Simulation summary

Na2HgPb (space group No. 63), r2SCAN structure, axes c < b < a
functional: HSE06
product ρλ of resistivity and mean free path (constant mean free path, along a): 176 ×10⁻¹⁶ Ω m²
product ρλ of resistivity and mean free path (constant mean free path, along b): 45.8 ×10⁻¹⁶ Ω m²
product ρλ of resistivity and mean free path (constant mean free path, along c): 44.1 ×10⁻¹⁶ Ω m²
product ρλ of resistivity and mean free path (constant mean free path, from the conductivity's mean over directions): 59.8 ×10⁻¹⁶ Ω m²

Hf2Pd2In (space group No. 127), r2SCAN structure
functional: LAK
product ρλ of resistivity and mean free path (constant mean free path, along a): 34.0 ×10⁻¹⁶ Ω m²
product ρλ of resistivity and mean free path (constant mean free path, along c): 8.00 ×10⁻¹⁶ Ω m²
product ρλ of resistivity and mean free path (constant mean free path, from the conductivity's mean over directions): 16.3 ×10⁻¹⁶ Ω m²

YCuIn (space group No. 189), r2SCAN structure
functional: LAK
product ρλ of resistivity and mean free path (constant mean free path, along a): 39.2 ×10⁻¹⁶ Ω m²
product ρλ of resistivity and mean free path (constant mean free path, along c): 9.73 ×10⁻¹⁶ Ω m²
product ρλ of resistivity and mean free path (constant mean free path, from the conductivity's mean over directions): 19.5 ×10⁻¹⁶ Ω m²

YRh3 (space group No. 194), r2SCAN structure
functional: LAK
product ρλ of resistivity and mean free path (constant mean free path, along a): 11.7 ×10⁻¹⁶ Ω m²
product ρλ of resistivity and mean free path (constant mean free path, along c): 15.1 ×10⁻¹⁶ Ω m²
product ρλ of resistivity and mean free path (constant mean free path, from the conductivity's mean over directions): 12.6 ×10⁻¹⁶ Ω m²

Lu5Au2Te2 (space group No. 64), r2SCAN structure, axes b < c < a
functional: PBEsol
remark: without dispersion, so weakly bound layers or chains may lie too far apart
product ρλ of resistivity and mean free path (constant mean free path, along a): 63.9 ×10⁻¹⁶ Ω m²
product ρλ of resistivity and mean free path (constant mean free path, along b): 29.9 ×10⁻¹⁶ Ω m²
product ρλ of resistivity and mean free path (constant mean free path, along c): 21.9 ×10⁻¹⁶ Ω m²
product ρλ of resistivity and mean free path (constant mean free path, from the conductivity's mean over directions): 31.7 ×10⁻¹⁶ Ω m²

ZrTi2H4 (space group No. 227), r2SCAN structure
functional: LAK
remark: its Fermi surface is small, so slight doping could change this greatly
product ρλ of resistivity and mean free path (constant mean free path): 254 ×10⁻¹⁶ Ω m²

SrAg2Si2 (space group No. 139)
functional: PBEsol
remark: not checked against measurements
product ρλ of resistivity and mean free path (constant mean free path, along a): 16.9 ×10⁻¹⁶ Ω m²
product ρλ of resistivity and mean free path (constant mean free path, along c): 12.4 ×10⁻¹⁶ Ω m²
product ρλ of resistivity and mean free path (constant mean free path, averaged over directions): 15.1 ×10⁻¹⁶ Ω m²

Ta2Te3 (space group No. 12), r2SCAN structure, axes b < c < a
functional: HSE06
remark: without dispersion, so weakly bound layers or chains may lie too far apart
product ρλ of resistivity and mean free path (constant mean free path, from the conductivity's mean over directions): 59.6 ×10⁻¹⁶ Ω m²